Simulation summary

crystal & space group & case & theory & remark & result \\
\hline
Ta8Al2SiGe & P422 & - & r²SCAN & - & density of states within about 0.4 eV of the Fermi level 0.567 states/eV per atom; highest zone-centre vibration of the computed cell 469.6 cm⁻¹; energy of mixing from Ta4AlSi and Ta4AlGe in the I422 structure -3.064 meV/atom \\
Al3P2As & Imm2 & +0.8% biaxial strain in the (001) plane & PBEsol & - & lowest optical phonon at the zone centre (negative if imaginary) 107.4 cm⁻¹; mean lattice thermal conductivity at 300 K 40.27 W/(m K); mean lattice thermal conductivity at 300 K with a single isotope of each element 40.27 W/(m K) \\
WMoO$_{4}$ & #160 & - & TASK & - & electron effective mass 0.62 m_e \\
Ta3WCN3 & No. 6 & - & PBEsol & doubtful & resistivity at 300 K 21.4 μΩ cm \\
NaCd$_{2}$AlSe$_{3}$S & #8 & - & mTASK & - & calculated smallest direct gap 3.336 eV \\
MoCu$_{2}$ & #191 & - & PBEsol & - & elastic constant C13 123.1 GPa; elastic constant C33 453.6 GPa; elastic constant C44 64.19 GPa; Drude plasma energy (mean over directions) 5.358 eV; Drude plasma energy (in the basal plane) 4.441 eV; resistivity times mean free path, ρλ (mean over directions) 7.907 10⁻¹⁶ Ω m² \\
Sr$_{2}$Fe$_{2}$OS$_{2}$Cl$_{2}$ & #139 & -2% [001] uniaxial strain & PBEsol+DMFT & - & largest lasting moment of a d shell in the paramagnet 3.831 μB; largest instantaneous moment of a d shell 3.854 μB \\
In$_{4}$S$_{2}$Te$_{3}$Se & #1 & under biaxial strain of +2% in the (010) plane, other dimensions fixed & HSE06 & - & mean distance to the nearest neighbour 2.562 Å; shortest distance from Te to its first shell of neighbours 2.820 Å; longest distance from Te to its first shell of neighbours 2.863 Å \\
Ni9Cu2Ag & C2/m & - & MACE-MPA-0 (machine-learned potential) & - & volume 11.7 Å³/atom \\
HfTiO4 & P21/m & - & r²SCAN & - & mean distance from the Ti site to its 7 nearest neighbours 2.074 Å \\
Mg$_{4}$SnSiO$_{8}$ & #216 & - & r²SCAN & - & electron effective mass 0.36 m_e \\
BePbZn$_{2}$S$_{4}$ & #121 & - & PBEsol & - & lowest optical phonon at the zone centre (negative if imaginary) 60.08 cm⁻¹; mean electronic relative permittivity 7.528; long-wavelength refractive index (mean over directions) 2.744; birefringence (extraordinary less ordinary index) -0.296 \\
MoNi$_{5}$ & #65 & - & PBEsol & - & bulk modulus 244 GPa \\
In$_{8}$P$_{5}$Sb$_{3}$ & #6 & - & r²SCAN+SOC & doubtful: it includes the strain energy of another functional's geometry & formation energy -0.28 eV/atom \\
PbGeSeTe & #160 & - & r²SCAN & without LO-TO splitting & highest zone-center phonon 166 cm-1 \\
Ni3C & R-3c & -1% biaxial strain in the (10-10) plane & HSEsol & - & density of states within about 0.2 eV of the Fermi level 0.349 states/eV per atom; energy relative to the unstrained cell 1.324 meV/atom; mean in-plane stress, positive in tension -2.556 GPa \\
Ta$_{2}$MoCB$_{2}$ & #6 & - & r²SCAN+D3(BJ) & - & volume 11.5 Å³/atom \\
La$_{3}$SnO & #44 & - & MACE-MPA-0 (machine-learned potential) & - & lowest optical phonon at the zone centre (negative if imaginary) 47.19 cm⁻¹ \\
NaLi$_{3}$Sr$_{2}$Se$_{4}$ & #8 & - & RS-DDH & - & calculated band gap 4.41 eV \\
LaYTl$_{2}$Te$_{4}$ & #10 & - & DSH & - & calculated band gap 1.30 eV \\
CsCdP & #194 & - & r²SCAN+rVV10+SOC & - & formation energy -0.46 eV/atom \\
alpha-quartz SiO$_{2}$ & #154 & +2.25% [1$\bar{1}$00]/[0001] shear strain & PBEsol & - & lowest optical phonon at the zone centre (negative if imaginary) 117.7 cm⁻¹ \\
HfZr$_{3}$Au$_{8}$ & #71 & - & PBEsol & without LO-TO splitting & highest zone-center phonon 203 cm-1 \\
LiCu$_{3}$TiTe$_{4}$ & #215 & (111) biaxial strain, ε = +1.5% & r²SCAN & - & energy relative to the unstrained cell 2.265 meV/atom; mean in-plane stress, positive in tension 0.954 GPa \\